Simulation summary

FeRh2In (space group Fm-3m), (110) surface, 6.5 Å film by HSE -> work function Φ 4.38 eV
ZrAuCu (space group P-6m2), (11-20) surface, 13.4 Å film by GGA-PBEsol -> work function Φ 4.40 eV
Ni4Cu3 (space group I4/mmm), (100) face, film 6.2 angstroms in thickness by HSE (remark: doubtful) -> work function Φ 4.20 eV
Ni6Cu3Sn2Sb (space group P-3m1), (10-10) surface, 7.2 Å film by r2SCAN+rVV10 -> work function Φ 4.72 eV
IrRhZnAl (space group F-43m), (110) face, film 8.4 angstroms in thickness by HSE -> work function Φ 4.76 eV
Zr4InC2S (space group P-6m2), (11-20) surface, 5.0 Å film by GGA-PBEsol -> work function Φ 3.55 eV
MnAl2Ge, (001) film, thickness t ≈ 8 Å (ordered-cell indices), Tl substitution at the outermost Al sites by r²SCAN (remark: doubtful) -> work function Φ 3.48 eV
ZrTiMo2C4 (space group C2/m), (010) face, film 6.2 angstroms in thickness by GGA-PBEsol -> work function Φ 3.89 eV